Relaxed structures from a DFT study of F2 adsorbed on Si(111), with one Cl on each top Si atom

They can include metastable forms and reference structures, such as a clean host or a free molecule. Learned potentials proposed many of the starting structures, and made any amorphous part.

A slab (Cl9F2H9Si54), relaxed in r2SCAN+rVV10 with the first 27 atoms held:
74
Lattice="11.531 0 0 -5.7655 9.9862 0 0 0 28" pbc="T T F"
H 1.921 1.11 5
H 5.765 1.11 5
H 9.609 1.11 5
H 0 4.439 5
H 3.843 4.439 5
H 7.687 4.439 5
H -1.922 7.767 5
H 1.921 7.767 5
H 5.765 7.767 5
Si 1.922 1.11 6.495
Si 5.766 1.11 6.495
Si 9.609 1.11 6.495
Si 0 4.438 6.495
Si 3.844 4.438 6.495
Si 7.687 4.438 6.495
Si -1.922 7.767 6.495
Si 1.922 7.767 6.495
Si 5.766 7.767 6.495
Si 0 0 7.28
Si 3.844 0 7.28
Si 7.687 0 7.28
Si -1.922 3.329 7.28
Si 1.922 3.329 7.28
Si 5.766 3.329 7.28
Si -3.844 6.657 7.28
Si 0 6.657 7.28
Si 3.844 6.657 7.28
Si 0 0 9.628
Si 3.845 0 9.628
Si 7.687 0 9.628
Si -1.921 3.329 9.628
Si 1.922 3.328 9.628
Si 5.766 3.33 9.629
Si -3.844 6.657 9.629
Si 0 6.657 9.628
Si 3.844 6.657 9.629
Si 0.001 2.219 10.415
Si 3.845 2.219 10.414
Si 7.688 2.219 10.414
Si -1.921 5.547 10.415
Si 1.923 5.547 10.415
Si 5.766 5.549 10.419
Si -3.843 8.876 10.414
Si 0.001 8.876 10.416
Si 3.844 8.876 10.414
Si 0.001 2.218 12.771
Si 3.845 2.218 12.769
Si 7.688 2.218 12.769
Si -1.921 5.547 12.769
Si 1.922 5.547 12.769
Si 5.766 5.546 12.776
Si -3.841 8.876 12.769
Si 0.001 8.876 12.772
Si 3.843 8.876 12.769
Si 1.923 1.109 13.541
Si 5.767 1.109 13.542
Si 9.61 1.109 13.541
Si 0.001 4.437 13.541
Si 3.843 4.435 13.541
Si 7.691 4.435 13.541
Si -1.921 7.765 13.542
Si 1.923 7.765 13.542
Si 5.767 7.768 13.538
Cl 1.926 1.111 15.602
Cl 5.768 1.111 15.603
Cl 9.609 1.111 15.602
Cl 0.002 4.438 15.602
Cl 3.843 4.434 15.601
Cl 7.694 4.432 15.601
Cl -1.922 7.764 15.603
Cl 1.928 7.763 15.603
Cl 5.767 7.81 15.604
F 5.777 5.924 17.754
F 5.782 4.879 18.693

A slab (Cl9F2H9Si54), relaxed in r2SCAN+rVV10 with the first 27 atoms held:
74
Lattice="11.531 0 0 -5.7655 9.9862 0 0 0 28" pbc="T T F"
H 1.921 1.11 5
H 5.765 1.11 5
H 9.609 1.11 5
H 0 4.439 5
H 3.843 4.439 5
H 7.687 4.439 5
H -1.922 7.767 5
H 1.921 7.767 5
H 5.765 7.767 5
Si 1.922 1.11 6.495
Si 5.766 1.11 6.495
Si 9.609 1.11 6.495
Si 0 4.438 6.495
Si 3.844 4.438 6.495
Si 7.687 4.438 6.495
Si -1.922 7.767 6.495
Si 1.922 7.767 6.495
Si 5.766 7.767 6.495
Si 0 0 7.28
Si 3.844 0 7.28
Si 7.687 0 7.28
Si -1.922 3.329 7.28
Si 1.922 3.329 7.28
Si 5.766 3.329 7.28
Si -3.844 6.657 7.28
Si 0 6.657 7.28
Si 3.844 6.657 7.28
Si 0 -0.001 9.628
Si 3.844 0.001 9.629
Si 7.688 -0.001 9.628
Si -1.921 3.329 9.628
Si 1.922 3.328 9.629
Si 5.766 3.328 9.629
Si -3.843 6.657 9.628
Si 0 6.657 9.628
Si 3.844 6.657 9.628
Si 0.001 2.218 10.415
Si 3.845 2.22 10.418
Si 7.688 2.218 10.415
Si -1.921 5.547 10.416
Si 1.922 5.547 10.414
Si 5.767 5.547 10.414
Si -3.843 8.876 10.414
Si 0.001 8.876 10.415
Si 3.844 8.876 10.415
Si 0 2.217 12.77
Si 3.844 2.216 12.775
Si 7.688 2.217 12.77
Si -1.921 5.546 12.772
Si 1.921 5.547 12.77
Si 5.768 5.547 12.77
Si -3.843 8.874 12.769
Si 0.001 8.874 12.769
Si 3.844 8.875 12.77
Si 1.921 1.106 13.541
Si 5.769 1.106 13.541
Si 9.611 1.108 13.541
Si 0.001 4.435 13.542
Si 3.845 4.438 13.537
Si 7.689 4.435 13.542
Si -1.921 7.765 13.542
Si 1.923 7.766 13.541
Si 5.767 7.766 13.541
Cl 1.92 1.106 15.601
Cl 5.77 1.106 15.601
Cl 9.611 1.109 15.602
Cl 0.006 4.434 15.603
Cl 7.686 4.434 15.603
Cl 3.847 4.48 15.604
Cl -1.92 7.768 15.603
Cl 1.921 7.768 15.602
Cl 5.77 7.768 15.602
F 3.839 2.632 17.74
F 3.832 1.682 18.777

A slab (Cl9F2H9Si54), relaxed in r2SCAN+rVV10 with the first 27 atoms held:
74
Lattice="11.531 0 0 -5.7655 9.9862 0 0 0 28" pbc="T T F"
H 1.921 1.11 5
H 5.765 1.11 5
H 9.609 1.11 5
H 0 4.439 5
H 3.843 4.439 5
H 7.687 4.439 5
H -1.922 7.767 5
H 1.921 7.767 5
H 5.765 7.767 5
Si 1.922 1.11 6.495
Si 5.766 1.11 6.495
Si 9.609 1.11 6.495
Si 0 4.438 6.495
Si 3.844 4.438 6.495
Si 7.687 4.438 6.495
Si -1.922 7.767 6.495
Si 1.922 7.767 6.495
Si 5.766 7.767 6.495
Si 0 0 7.28
Si 3.844 0 7.28
Si 7.687 0 7.28
Si -1.922 3.329 7.28
Si 1.922 3.329 7.28
Si 5.766 3.329 7.28
Si -3.844 6.657 7.28
Si 0 6.657 7.28
Si 3.844 6.657 7.28
Si 0.001 0 9.629
Si 3.844 0 9.628
Si 7.688 0 9.628
Si -1.921 3.329 9.628
Si 1.922 3.329 9.629
Si 5.765 3.329 9.628
Si -3.843 6.657 9.628
Si 0 6.657 9.628
Si 3.844 6.658 9.629
Si 0 2.218 10.416
Si 3.845 2.219 10.414
Si 7.688 2.219 10.413
Si -1.921 5.547 10.416
Si 1.923 5.548 10.416
Si 5.766 5.548 10.414
Si -3.842 8.876 10.414
Si 0.001 8.876 10.416
Si 3.845 8.877 10.416
Si 0.003 2.219 12.772
Si 3.846 2.219 12.768
Si 7.687 2.219 12.768
Si -1.92 5.547 12.771
Si 1.923 5.547 12.771
Si 5.767 5.546 12.769
Si -3.842 8.876 12.769
Si 0.002 8.876 12.771
Si 3.846 8.874 12.772
Si 1.926 1.108 13.54
Si 5.767 1.108 13.54
Si 9.61 1.109 13.536
Si 0.002 4.437 13.543
Si 3.846 4.437 13.541
Si 7.689 4.438 13.54
Si -1.92 7.766 13.542
Si 1.924 7.766 13.543
Si 5.769 7.764 13.54
Cl 1.926 1.108 15.6
Cl 5.763 1.109 15.602
Cl 9.57 1.133 15.603
Cl 0.002 4.434 15.604
Cl 3.846 4.437 15.602
Cl 7.687 4.44 15.602
Cl -1.921 7.767 15.603
Cl 1.927 7.768 15.604
Cl 5.769 7.765 15.6
F 11.17 0.209 17.731
F -5.325 9.729 18.79

A slab (Cl9F2H9Si54), relaxed in r2SCAN+rVV10 with the first 27 atoms held:
74
Lattice="11.531 0 0 -5.7655 9.9862 0 0 0 28" pbc="T T F"
H 1.921 1.11 5
H 5.765 1.11 5
H 9.609 1.11 5
H 0 4.439 5
H 3.843 4.439 5
H 7.687 4.439 5
H -1.922 7.767 5
H 1.921 7.767 5
H 5.765 7.767 5
Si 1.922 1.11 6.495
Si 5.766 1.11 6.495
Si 9.609 1.11 6.495
Si 0 4.438 6.495
Si 3.844 4.438 6.495
Si 7.687 4.438 6.495
Si -1.922 7.767 6.495
Si 1.922 7.767 6.495
Si 5.766 7.767 6.495
Si 0 0 7.28
Si 3.844 0 7.28
Si 7.687 0 7.28
Si -1.922 3.329 7.28
Si 1.922 3.329 7.28
Si 5.766 3.329 7.28
Si -3.844 6.657 7.28
Si 0 6.657 7.28
Si 3.844 6.657 7.28
Si 0 0 9.629
Si 3.844 0 9.629
Si 7.688 -0.001 9.628
Si -1.921 3.328 9.628
Si 1.922 3.328 9.629
Si 5.766 3.328 9.629
Si -3.844 6.657 9.629
Si 0 6.657 9.628
Si 3.844 6.657 9.629
Si 0.001 2.218 10.416
Si 3.845 2.219 10.416
Si 7.689 2.218 10.415
Si -1.921 5.547 10.414
Si 1.922 5.548 10.413
Si 5.766 5.547 10.416
Si -3.843 8.876 10.416
Si 0.001 8.876 10.414
Si 3.845 8.876 10.416
Si 0.001 2.218 12.771
Si 3.845 2.217 12.772
Si 7.689 2.218 12.769
Si -1.921 5.548 12.769
Si 1.921 5.548 12.768
Si 5.768 5.547 12.773
Si -3.843 8.876 12.771
Si 0.001 8.875 12.768
Si 3.845 8.876 12.771
Si 1.923 1.109 13.543
Si 5.769 1.107 13.54
Si 9.61 1.109 13.542
Si 0.001 4.437 13.54
Si 3.843 4.438 13.537
Si 7.691 4.437 13.54
Si -1.92 7.766 13.541
Si 1.923 7.767 13.54
Si 5.767 7.766 13.543
Cl 1.926 1.11 15.604
Cl 5.769 1.106 15.6
Cl 9.61 1.11 15.603
Cl -0.002 4.438 15.602
Cl 7.691 4.435 15.6
Cl 3.805 4.459 15.603
Cl -1.919 7.765 15.602
Cl 1.921 7.768 15.602
Cl 5.767 7.763 15.604
F 5.429 3.515 17.745
F 6.312 3.003 18.712

A slab (Cl9F2H9Si54), relaxed in r2SCAN+rVV10 with the first 27 atoms held:
74
Lattice="11.531 0 0 -5.7655 9.9862 0 0 0 28" pbc="T T F"
H 1.921 1.11 5
H 5.765 1.11 5
H 9.609 1.11 5
H 0 4.439 5
H 3.843 4.439 5
H 7.687 4.439 5
H -1.922 7.767 5
H 1.921 7.767 5
H 5.765 7.767 5
Si 1.922 1.11 6.495
Si 5.766 1.11 6.495
Si 9.609 1.11 6.495
Si 0 4.438 6.495
Si 3.844 4.438 6.495
Si 7.687 4.438 6.495
Si -1.922 7.767 6.495
Si 1.922 7.767 6.495
Si 5.766 7.767 6.495
Si 0 0 7.28
Si 3.844 0 7.28
Si 7.687 0 7.28
Si -1.922 3.329 7.28
Si 1.922 3.329 7.28
Si 5.766 3.329 7.28
Si -3.844 6.657 7.28
Si 0 6.657 7.28
Si 3.844 6.657 7.28
Si -0.006 0.022 9.63
Si 7.697 0.022 9.63
Si 1.942 3.333 9.637
Si 5.748 3.331 9.637
Si -1.92 3.351 9.629
Si -1.921 9.853 9.552
Si 0.042 6.626 9.652
Si 7.648 6.623 9.652
Si 3.846 6.671 9.656
Si 3.846 2.058 10.209
Si 0.006 2.249 10.413
Si 7.687 2.248 10.413
Si -1.919 5.568 10.428
Si -3.864 8.859 10.38
Si 0.024 8.862 10.381
Si 3.846 8.899 10.44
Si 1.968 5.548 10.533
Si 5.723 5.545 10.534
F 3.837 3.728 12.313
Si 3.846 2.075 12.509
Si -3.81 8.994 12.714
Si -0.032 9.001 12.715
Si 0.007 2.337 12.768
Si 7.69 2.336 12.768
Si -1.917 5.63 12.787
Si 3.846 8.989 12.804
Si 1.929 5.719 12.946
Si 5.764 5.711 12.948
Si 1.927 1.216 13.507
Si 5.767 1.224 13.507
Si 9.614 1.234 13.549
Si -1.918 7.863 13.523
Si 0.009 4.547 13.599
Si 7.691 4.546 13.599
Si 1.861 7.976 13.57
Si 5.829 7.969 13.571
Si 3.845 5.044 14.183
F 3.835 3.502 14.668
Cl 1.998 1.245 15.559
Cl 9.615 1.239 15.61
Cl 5.701 1.253 15.56
Cl -1.917 7.847 15.582
Cl 1.662 8.221 15.606
Cl 6.04 8.223 15.605
Cl -0.006 4.489 15.66
Cl 7.719 4.487 15.661
Cl 3.857 5.879 16.049
